First-principles data

Task: estimate the PBEsol+SOC result for Pb_La in GeLa2MgO6 (R-3) (1 in 6).
Answer: net spin magnetic moment per cell 0.971 μ_B, highest spin moment of any atom 0.195 μ_B and largest orbital moment magnitude on any atom 0.002 μ_B

Q: What does r2SCAN+SOC give for a (100)-oriented surface of OSiZr3 (Cmcm) (5.2 Å film)?
A: The density of states within about 0.2 eV of the Fermi energy is 0.560 states/eV per atom.

Task: estimate the DFT (PBEsol) result for Ti_Si in ditantalum silicide (I4/mcm) (1 in 8).
Answer: substitution energy 3.10 eV

Q: What does HISS give for a 2D slab of AsClTe (P3m1) (1 layer)?
A: The theoretical Eg is 2.66 eV.